First-principles data

Formula  Space group  System  Method  Remark  Result
NbMoSe$_3$Te  #156  neutral Vac$_{\mathrm{Se}}$ (site 2 of 3), 24-atom supercell, +0.8% in-plane biaxial strain, (0001)-oriented in the ordered crystal's frame  rev-vdW-DF2  doubtful  density of states within about 0.4 eV of the Fermi level 0.343 states/eV per atom
AgAlSb$_4$O$_{12}$  #10  neutral Vac$_{\mathrm{Sb}}$ (site 2 of 2), supercell of 36 atoms  PBE  doubtful  density of states within about 0.4 eV of the Fermi level 0.479 states/eV per atom
hafnium titanium vanadium nitride HfTiVN$_3$  #156  neutral Va$_{\mathrm{Hf}}$, supercell of 24 atoms  LDA  -  density of states within about 0.4 eV of the Fermi level 0.389 states/eV per atom; net spin moment of the cell 0.000 μB; largest spin moment on one atom 0.001 μB
TaSiC2  R3m  -  PBE  -  density of states within about 0.4 eV of the Fermi level 0.345 states/eV per atom
Ti4Si3Ge  P2/m  -  PW91  -  density of states within about 0.4 eV of the Fermi level 0.583 states/eV per atom
ruthenium boride Ru$_7$B$_3$  #186  C$_{\mathrm{B}}$, 16.7% C doping  PBEsol  -  density of states within about 0.4 eV of the Fermi level 0.851 states/eV per atom
VSe$_2$ (vanadium(IV) selenide)  #164  at a (0001) biaxial strain of +1.5%  LDA  -  density of states within about 0.4 eV of the Fermi level 0.679 states/eV per atom; largest spin moment on one atom 0.521 μB
CsCl-type SiRu  #221  neutral C$_{\mathrm{i}}$, supercell of 32 atoms  PBEsol  doubtful  density of states within about 0.4 eV of the Fermi level 0.279 states/eV per atom
ordered In$_{2.5}$Al$_{0.5}$N$_2$As  #8  -  LDA  -  density of states within about 0.4 eV of the Fermi level 0.091 states/eV per atom
1T-titanium(IV) selenide  -  -  r²SCAN+D3(BJ)  -  density of states within about 0.4 eV of the Fermi level 0.232 states/eV per atom
HfZr3N4  Cmmm  P substituting for N (next to 2 Hf and 4 Zr), 6.25% P  PBEsol  -  density of states within about 0.4 eV of the Fermi level 0.320 states/eV per atom
α′-Ag3In  Pm-3m  -  LDA  -  density of states within about 0.4 eV of the Fermi level 0.312 states/eV per atom
indium copper oxide InCu$_3$O$_2$  #166  Zn$_{\mathrm{In}}$, substitution level 1/4  PW91  -  density of states within about 0.4 eV of the Fermi level 0.170 states/eV per atom
NbWS$_2$Se$_2$  #187  Sb$_{\mathrm{S}}$, 12.5% Sb doping  r²SCAN+D3(BJ)  -  density of states within about 0.4 eV of the Fermi level 0.377 states/eV per atom
Se (elemental selenium)  #221  -  WC  -  density of states within about 0.4 eV of the Fermi level 0.505 states/eV per atom
rhodium telluride Rh$_3$Te$_2$  #63  Br$_{\mathrm{Te}}$ (7-fold site), 12.5% Br doping  PBEsol  -  density of states within about 0.4 eV of the Fermi level 0.695 states/eV per atom
tungsten iridium oxide WIrO$_4$  #109  -  LDA  -  density of states within about 0.4 eV of the Fermi level 0.444 states/eV per atom
WSiGe  #65  Sn$_{\mathrm{Ge}}$, 12.5% Sn doping  LDA  -  density of states within about 0.4 eV of the Fermi level 0.204 states/eV per atom
CoAgAl$_4$ intermetallic  #166  -  PBE  -  density of states within about 0.4 eV of the Fermi level 0.493 states/eV per atom
rock salt titanium(IV) carbide  #225  N$_{\mathrm{C}}$, substitution level 1/27  PBE  -  density of states within about 0.4 eV of the Fermi level 0.160 states/eV per atom
LiTi2O4  Imm2  H substituting for O (site 3 of 4), 1 in 20  r²SCAN  -  density of states within about 0.4 eV of the Fermi level 0.238 states/eV per atom
chromium germanide Cr$_3$Ge$_2$  #187  Ga$_{\mathrm{Ge}}$ (3-fold site), substitution level 1/12  LDA  -  density of states within about 0.4 eV of the Fermi level 0.769 states/eV per atom
CoNi3Si8  Cmmm  As substituting for Si (next to 2 Co, 2 Ni and 6 Si), 1 in 16  LDA  -  density of states within about 0.4 eV of the Fermi level 0.243 states/eV per atom
ordered Hf$_{0.5}$Zr$_{0.5}$STe  #156  I$_{\mathrm{Te}}$ (next to 3 Hf), 12.5% I doping  r²SCAN+D3(BJ)-ATM  doubtful  density of states within about 0.4 eV of the Fermi level 0.244 states/eV per atom